Calculated properties

- monoclinic Ti2Mo2C3 (titanium molybdenum carbide) [C2/m], single phosphorus impurity atom: r²SCAN heat of solution of P on C's site 0.81 eV, heat of solution of P on C's site at saturation 2.43 eV, change of volume by one atom of P on C's site 10.1 Å³
- HfZr3C2 [P-3m1], dilute P solute: r²SCAN heat of solution of P on C's site -2.44 eV, heat of solution of P on C's site at saturation 1.32 eV, change of volume by one atom of P on C's site 8.2 Å³
- V4AlC3 MAX phase [P63/mmc], dilute P solute: r²SCAN heat of solution of P on C's site 1.74 eV, heat of solution of P on C's site at saturation 3.03 eV, change of volume by one atom of P on C's site 10.1 Å³